The band of the Si-H stretch of SiH3 bonded to Si (the higher in wavenumber of 2 such; one mode per cell) at the reacting site after the step Si2H6(g) → Si2H5* + H* (at the two atoms of one dimer (bare Si and bare C)) on clean Si(001)-2×1 (2.4 nm² cell) was studied in r2SCAN+rVV10 (remark: not checked against measurements; this method's intensities are noisy on Si and Ge, and weak ones by twofold or more; the product may have lower forms), where its infrared intensity (per cell, field normal to the surface) equals 0.7 km/mol.
Within PBEsol, the band of the rock of NH2 bonded to Si (the 3rd highest in wavenumber of 3 such; one mode per cell) at the reacting site after the step N-H* + Hf(NMe2)4 → N-Hf(NMe2)3* + HNMe2 on β-Si3N4(0001) with 6.0 NH2 and 6.0 NH per nm² (1.5 nm² cell) (remark: not checked against measurements; the product may have lower forms; less sure, as it couples to atoms that were held; rough, from few k-points) is found to have an infrared intensity (per cell, summed over both in-plane directions) of 40 km/mol.
The band of the antisymmetric Si-O stretch of O bonded to two Si (mixed with the bend of OH bonded to Si; one mode per cell) at the reacting site before the step O-H* + O-SiMe2(NMe2)* → (O)2SiMe2* + HNMe2 (earlier: SiMe2(NMe2)2 binds at O-H and loses NMe2 as HNMe2) on amorphous SiO₂ surface with 4.1 OH groups per nm² (1.5 nm² cell) was studied in r2SCAN+rVV10 (remark: not checked against measurements; one small patch, and a learned potential made the glass), where its infrared intensity (per cell, field normal to the surface) equals 140 km/mol.
Within PBEsol, the band of the bend of OH bonded to three Al (the higher in wavenumber of 2 such; 5 modes per cell) on OH-terminated α-Al₂O₃(1-102) with 4.1 terminal OH nm⁻² and 4.1 bridging OH nm⁻² (1.2 nm² cell) (remark: not checked against measurements; rough, from few k-points) is found to have an infrared intensity (per cell, summed over both in-plane directions) of 2500 km/mol.